Ta at the Σ13 symmetric tilt grain boundary of fcc Cu with boundary plane (431) and tilt axis [$\bar{1}$11], one solute atom per 0.98 nm² | RPBE (remark: the same calculation in r2SCAN missed its lab check) | segregation energy from a substitutional site in bulk Cu (negative if bound) (most stable site) -0.57 eV